Computed values

HSE06 run on interstitial H near the interface of SiO2 on relaxed Si0.25Ge0.75(001), 2.8 Å into the amorphous SiO2 from interface 2, bonded to 1 Ge at charge +1, bonded to 1 H at charge -1 (remark: one site in one model; the defect moves or rebonds away from this site; its depth differs with its charge; this method missed its lab check) finished: +1/0 CTL relative to the Si₀.₂₅Ge₀.₇₅ VBM = 0.13 eV, Ec − E(+1/0), Si₀.₂₅Ge₀.₇₅ = 0.70 eV, defect level (+1/0) above EV of a-SiO₂ = 4.52 eV, trap level (+1/0) below EC of a-SiO₂ = 2.96 eV